Simulation summary

According to rev-vdW-DF2, the band of the bend of SiH bonded to Ge and two Si (the lower in wavenumber of 2 such; one mode per cell) at the reacting site before the step H* + Cl* → HCl(g) (at the two atoms of one dimer (Si-H and Ge-Cl)) on otherwise clean Si(001)-2×1 (2.4 nm² cell) (remark: not checked against measurements) has an infrared intensity (per cell, field normal to the surface) of 0.1 km/mol.
According to rev-vdW-DF2, the band of the torsion of OH bonded to Si (mixed with the bend of OH bonded to In; one mode per cell) at the reacting site before the step In-O-H* + HfCl4 → In-O-HfCl3* + HCl (earlier: InMe3 binds at O-H and loses Me as CH4, then H2O replaces the grafted group's Me with OH, releasing CH4 (twice)) on α-cristobalite SiO₂(101) slab bearing 4.9 single silanols (≡Si-OH) per square nanometer of surface (1.6 nm² cell) (remark: not checked against measurements; less sure, as it couples to atoms that were held) has an infrared intensity (per cell, field normal to the surface) of 9.9 km/mol.
At the PBEsol level, the band of the O-H stretch of hydrogen-bonded OH bonded to two Hf (one mode per cell) at the reacting site before the step O-H* + RuCp2 → O-Ru(C5H5)* + CpH on hydroxyl-terminated monoclinic HfO₂(1̄11) with 2.3 terminal and 2.3 bridged OH per nm² (1.3 nm² cell) (remark: not checked against measurements; rough, from few k-points) shows an infrared intensity (per cell, summed over both in-plane directions) of 2400 km/mol.
According to PBEsol, the band of the antisymmetric N-C stretch of CH3 bonded to N (mixed with the rock of CH3 bonded to N; the higher in wavenumber of 2 such; 3 modes per cell) at the reacting site after the step Hf(NMe2)4 → Hf(NMe2)3* + NMe2* on bare Ir(111) (1.0 nm² cell) (remark: not checked against measurements; the product may have lower forms) has an infrared intensity (per cell, field normal to the surface) of 7.7 km/mol.
According to rev-vdW-DF2, the band of the rock of SiH2 bonded to two O (mixed with the bend of OH bonded to Ga and Si; one mode per cell) at the reacting site after the step O-SiH2(NHtBu)* + H2O → O-SiH2(OH)* + tBuNH2 (earlier: SiH2(NHtBu)2 binds at O-H and loses NHtBu as tBuNH2) on amorphous InGaZnO4 with 6.9 OH per nm² (1.2 nm² cell) (remark: not checked against measurements; one small patch, and a learned potential made the glass; the product may have lower forms) has an infrared intensity (per cell, field normal to the surface) of 11 km/mol.
At the PBEsol level, the band of the Si-O stretch of O bonded to Hf and Si (mixed with the Si-O stretch of OH bonded to Si; one mode per cell) at the reacting site after the step O-H* + HfCl4 → O-HfCl3* + HCl on 4H-SiC(0001) with 1 ML of OH atop the surface Si atoms (1.0 nm² cell) (remark: not checked against measurements; an idealized termination; the product may have lower forms) shows an infrared intensity (per cell, field normal to the surface) of 260 km/mol.
According to rev-vdW-DF2, the band of the rock of CH3 bonded to Pt (6 modes per cell) at the reacting site after the step Pt(MeCp)Me3 → C9H15Pt* + H* (Pt(MeCp)Me3 dissociates at a C-H bond of the ring's methyl) on Ru(0001) surface with a (2×2) overlayer of O in hcp hollows at 0.25 ML coverage (1.0 nm² cell) (remark: not checked against measurements; the product may have lower forms) has an infrared intensity (per cell, field normal to the surface) of 10 km/mol.
According to PBEsol, the band of the in-plane vibration of H bonded to three Rh (the lower in wavenumber of 2 such; one mode per cell) at the reacting site before the step OMe* + H* → MeOH (earlier: MeOH dissociates at a bond to H) on bare Rh(111) surface (1.0 nm² cell) (remark: not checked against measurements) has an infrared intensity (per cell, field normal to the surface) of 0.1 km/mol.
At the PBEsol level, the band of the symmetric Cu-O stretch of O bonded to two Cu and Mo (one mode per cell) at the reacting site after the step MoO2Cl2 → MoO2Cl* + Cl* on bare Cu(110) surface (1.1 nm² cell) (remark: not checked against measurements; the product may have lower forms) shows an infrared intensity (per cell, field normal to the surface) of 1.5 km/mol.
At the r²SCAN+rVV10 level, the band of the symmetric Si-C stretch of CH3 bonded to Si (one mode per cell) at the reacting site after the step O-H* + SiMe3(NMe2) → O-SiMe3* + HNMe2 on hydroxylated m-ZrO₂(001) surface at a bridging OH coverage of 7.5 nm⁻² (1.1 nm² cell) (remark: not checked against measurements; the product may have lower forms) shows an infrared intensity (per cell, field normal to the surface) of 0.5 km/mol.
At the PBEsol level, the band of the symmetric C-H stretch of CH3 bonded to N (2 modes per cell) at the reacting site after the step N-Hf(NH2)(NMe2)2* + NH3 → N-Hf(NH2)2(NMe2)* + HNMe2 (earlier: Hf(NMe2)4 binds at N-H and loses NMe2 as HNMe2, then NH3 replaces the grafted group's NMe2 with NH2, releasing HNMe2) on β-phase Si₃N₄ (0001) surface with areal densities of 6.0 NH₂/nm² and 6.0 NH/nm² (1.5 nm² cell) (remark: not checked against measurements; another conformer than in r2SCAN+rVV10; the product may have lower forms; rough, from few k-points) shows an infrared intensity (per cell, summed over both in-plane directions) of 340 km/mol.
According to PBEsol, the band of the Al-C stretch of CH3 bonded to Al and Mo (mixed with the Mo-C stretch of CH3 bonded to Al and Mo; one mode per cell) at the reacting site after the step AlMe3 → AlMe2* + Me* on bare Mo(110) surface (1.1 nm² cell) (remark: not checked against measurements; the product may have lower forms) has an infrared intensity (per cell, field normal to the surface) of 3.4 km/mol.
At the PBEsol level, the band of the Al-O stretch of OH bonded to two Al (3 modes per cell) at the reacting site after the step O-H* + HfBr4 → O-HfBr3* + HBr on OH-terminated α-Al₂O₃(0001) with 15.3 bridging OH nm⁻² (1.4 nm² cell) (remark: not checked against measurements; the product may have lower forms; less sure, as it couples to atoms that were held; rough, from few k-points) shows an infrared intensity (per cell, summed over both in-plane directions) of 500 km/mol.
According to PBEsol, the band of the antisymmetric C-H stretch of CH3 bonded to C (7 modes per cell) at the reacting site after the step Hf(NEtMe)4 → Hf(NEtMe)3* + NEtMe* on bare Ge(100), with buckled dimers (p(2×2)) (1.3 nm² cell) (remark: not checked against measurements; another conformer than in r2SCAN+rVV10; the product may have lower forms) has an infrared intensity (per cell, field normal to the surface) of 11 km/mol.
According to PBEsol, the band of the symmetric In-O stretch of OH bonded to three In (mixed with the In-O stretch of OH bonded to Hf and In; one mode per cell) at the reacting site after the step O-H* + HfCl4 → O-HfCl3* + HCl on hydroxyl-bearing (111) face of In₂O₃ (bixbyite structure) with 3.4 OH per nm² in bridging sites (1.8 nm² cell) (remark: not checked against measurements; the product may have lower forms; less sure, as it couples to atoms that were held) has an infrared intensity (per cell, field normal to the surface) of 5.3 km/mol.
At the PBEsol level, the band of the antisymmetric Si-C stretch of CH3 bonded to Si (mixed with the rock of CH3 bonded to Si; 2 modes per cell) at the reacting site after the step O-H* + SiMe3(NMe2) → O-SiMe3* + HNMe2 on hydroxylated wurtzite ZnO(0001) (5.6 bridging OH/nm²) (1.1 nm² cell) (remark: not checked against measurements; the slab has an unscreened polarization field; the product may have lower forms; rough, from few k-points) shows an infrared intensity (per cell, summed over both in-plane directions) of 10 km/mol.
According to r²SCAN+rVV10, the band of the C-H stretch of CH3 bonded to N (the highest in wavenumber of 3 such; one mode per cell) at the reacting site after the step O-H* + Hf(NMe2)4 → O-Hf(NMe2)3* + HNMe2 on OH/H-terminated AlN(101̄0) (one OH on each surface Al, one H on each surface N) (0.9 nm² cell) (remark: not checked against measurements; noisy force constants; the product may have lower forms) has an infrared intensity (per cell, field normal to the surface) of 1.5 km/mol.
According to r²SCAN+rVV10, the band of the bend of CH bonded to two C and W (mixed with the C-N stretch of NH bonded to C and two W; the 2nd highest in wavenumber of 7 such; 2 modes per cell) at the reacting site after the step aniline → NHPh* + H* (aniline dissociates at a bond to H) on bare W(110) (1.1 nm² cell) (remark: not checked against measurements; the product may have lower forms) has an infrared intensity (per cell, field normal to the surface) of 0.2 km/mol.
According to rev-vdW-DF2, the band of the bend of CH bonded to two C (the 5th highest in wavenumber of 6 such; 3 modes per cell) at the reacting site after the step RuCp2 → Ru(C5H5)* + C5H5* on bare Al(111) surface (1.1 nm² cell) (remark: not checked against measurements; the product may have lower forms) has an infrared intensity (per cell, field normal to the surface) of 0.2 km/mol.